Computed values

At the HSE06-D3//r2SCAN+rVV10 level, octafluorocyclobutane adsorbed on bare anatase TiO2(101) (adsorbed without dissociation, 0.86/nm²) (remark: not checked against measurements) shows an adsorption energy (negative if bound) of -0.41 eV. According to r2SCAN+rVV10//rev-vdW-DF2, Rh(CH2CHCH2)3 on H-precovered Rh(111) (5.1 H/nm²) (supercell area of 1.57 nm²) (remark: the same calculation in rev-vdW-DF2 missed its lab check on clean surfaces; the slab's lower magnetic state isn't used) has an adsorption energy (negative if bound) of -1.64 eV. According to HSE06-D3//r2SCAN+rVV10, AlHMe2 adsorbed on amorphous Al2O3 with 7.2 OH per nm² (adsorbed without dissociation, 0.90/nm²) (remark: not checked against measurements; one small patch, and a learned potential made the glass; counts from the monomer, though the vapour can be largely dimers; the surface is metastable, as it has a lower form; a bond of the surface opens) has an adsorption energy (negative if bound) of -2.19 eV. At the RPA+rSE@PBEsol//r2SCAN+rVV10 level, SiH3(NMe2) adsorbed on bare monoclinic HfO2(-111) (adsorbed without dissociation, 0.76/nm²) (remark: not checked against measurements) shows an adsorption energy (negative if bound) of -1.84 eV. According to RPBE-D3//r2SCAN+rVV10, GaMe3 adsorbed on amorphous SiO2 with 4.1 OH per nm² (adsorbed without dissociation, 0.69/nm²) (remark: the same calculation in r2SCAN+rVV10 missed its lab check; one small patch, and a learned potential made the glass; the surface is metastable, as it has a lower form) has an adsorption energy (negative if bound) of -0.53 eV. At the HSE06-D3//r2SCAN+rVV10 level, HfCl4 adsorbed on bare Ge(100), with buckled dimers (p(2×2)) (coverage 0.78 per nm², intact) (remark: the same calculation in r2SCAN+rVV10 missed its lab check) shows an adsorption energy (negative if bound) of -1.40 eV. At the r2SCAN+rVV10//rev-vdW-DF2 level, SiCl3OC(CH3)(CHC(CH3)(O)) adsorbed on Si-terminated MnP-type RhSi(011) (axes b < a < c) (remark: the same calculation in rev-vdW-DF2 missed its lab check; a lower, chelated state may have been missed) shows an adsorption energy (negative if bound) of -2.40 eV and a formation energy (against CH4(g), H2O(g), SiH4(g), HCl(g) and H2(g)) of 0.63 eV. According to r2SCAN+rVV10, pyrrole adsorbed on Si(100)-(2×1), with one Cl on each dimer atom (adsorbed without dissociation, 0.85/nm²) (remark: not checked against measurements) has an adsorption energy (negative if bound) of -0.30 eV. At the rev-vdW-DF2 level, adsorbed CH3CHCH2 on Si-terminated CoSi2(111) (remark: this method missed its lab check) shows an adsorption energy (negative if bound) of -0.65 eV and a formation energy (against CH4(g) and H2(g)) of 2.18 eV. At the RPBE//rev-vdW-DF2 level, SiH3Cl on Si-terminated tetragonal MoSi2(112) with 14.5 preadsorbed F atoms per nm² (supercell area of 1.24 nm²) (remark: the same calculation in rev-vdW-DF2 missed its lab check on clean surfaces; the surface itself rearranges; the layer has a lower arrangement that the search missed; may include a further rebuilding of the surface) shows an adsorption energy (negative if bound) of 0.32 eV and a change in adsorption energy from the clean surface (positive if weaker) of 0.18 eV. At the ωB97M-V//r2SCAN+rVV10 level, AlCl3 on an a-Si3N4 slab with 4.3 NH2 and 4.3 NH per nm² (adsorbed without dissociation, 0.86/nm²) (remark: not checked against measurements; one small patch, and a learned potential made the glass; counts from the monomer, though the vapour can be largely dimers; the surface is metastable, as it has a lower form) shows an adsorption energy (negative if bound) of -2.56 eV. According to rev-vdW-DF2, atomic S adsorbed on TiN(111), with a full layer of NH in the places of the next N (surface coverage 1.08 /nm²) (remark: not checked against measurements; an idealized termination; a bond of the surface opens) has an adsorption energy (negative if bound) of -2.92 eV. According to r2SCAN+rVV10, (2,4-dimethylpentadienyl)(ethylcyclopentadienyl)ruthenium adsorbed on amorphous Si2N2O with 1.7 NH2, 3.4 OH and 3.4 NH per nm² (adsorbed without dissociation, 0.85/nm²) (remark: not checked against measurements; one small patch, and a learned potential made the glass; the surface is metastable, as it has a lower form) has an adsorption energy (negative if bound) of -0.97 eV. At the RPBE-D3//r2SCAN+rVV10 level, Cl2 adsorbed on bare β-Ga2O3(010) (coverage 0.73 per nm², intact) (remark: not checked against measurements; the surface is metastable, as it has a lower form; at best metastable, as a reacted form is lower in r2SCAN+rVV10) shows an adsorption energy (negative if bound) of -0.63 eV. According to RPA+rSE@PBEsol//r2SCAN+rVV10, H2O adsorption on GaN(0001) covered by NH2 on 0.75 and NH3 on 0.25 of the top Ga atoms (adsorbed without dissociation, 0.95/nm²) (remark: not checked against measurements; the slab has an unscreened polarization field) has an adsorption energy (negative if bound) of -0.32 eV. At the r2SCAN+rVV10//rev-vdW-DF2 level, adsorbed SiCl2F2 on Si-terminated NbSi2(10-12) (remark: the same calculation in rev-vdW-DF2 missed its lab check) shows an adsorption energy (negative if bound) of -0.34 eV and a formation energy (against HF(g), SiH4(g), HCl(g) and H2(g)) of -4.76 eV. According to rev-vdW-DF2, Si(nPr)Cl3 adsorbed on Ru(0001), with a full layer of H in fcc hollows (adsorbed without dissociation, 0.99/nm²) (remark: not checked against measurements) has an adsorption energy (negative if bound) of -0.54 eV. According to r2SCAN+rVV10, HfBr4 on W(110) bearing a (2×1) half layer of O at threefold sites (adsorbed without dissociation, 0.88/nm²) (remark: not checked against measurements; partly dissociated, with a bond stretched by over 18%) has an adsorption energy (negative if bound) of -2.75 eV. At the r2SCAN+rVV10 level, BCl3/AlN(10-10), clean surface (adsorbed without dissociation, 1.08/nm²) (remark: not checked against measurements; at best metastable, as a reacted form is lower in r2SCAN+rVV10) shows an adsorption energy (negative if bound) of -0.75 eV. At the r2SCAN+rVV10 level, atomic O adsorbed on hydroxylated wurtzite ZnO(10-10), with 3.0 terminal OH, 3.0 bridging OH and 3.0 H2O per nm² (surface coverage 0.75 /nm²) (remark: not checked against measurements; at best metastable, as a reacted form is lower in r2SCAN+rVV10; a bond of the surface opens) shows an adsorption energy (negative if bound) of -1.80 eV and an adsorption energy (against half a free O2 molecule) of 1.04 eV. At the r2SCAN+rVV10//rev-vdW-DF2 level, SiH3I adsorbed on Si-terminated HfSi(210) (axes b < c < a) (remark: the same calculation in rev-vdW-DF2 missed its lab check; some starts fell apart, so it may be short-lived) shows an adsorption energy (negative if bound) of -2.05 eV and a formation energy (against SiH4(g), HI(g) and H2(g)) of -2.75 eV. At the r2SCAN+rVV10//rev-vdW-DF2 level, Al(CH3)2F on Mo(110) (remark: the same calculation in rev-vdW-DF2 missed its lab check; a pose with a barely broken bond is lower; some starts fell apart, so it may be short-lived) shows an adsorption energy (negative if bound) of -2.06 eV and a formation energy (against Al(s), CH4(g), HF(g) and H2(g)) of -2.05 eV. At the rev-vdW-DF2 level, HN(CH3)2 adsorbed on Co/Si-terminated CoSi(100) (remark: this method missed its lab check) shows an adsorption energy (negative if bound) of -1.48 eV and a formation energy (against CH4(g), NH3(g) and H2(g)) of 0.41 eV. According to r2SCAN+rVV10//rev-vdW-DF2, BH2OC(CF3)(CHC(CF3)(O)) on Ir(111) (remark: the same calculation in rev-vdW-DF2 missed its lab check; a bond is so stretched that an adsorbate may be little more than its pieces; some starts fell apart, so it may be short-lived) has an adsorption energy (negative if bound) of -2.76 eV and a formation energy (against BH3(g), H2O(g), CH4(g), HF(g) and H2(g)) of 6.22 eV.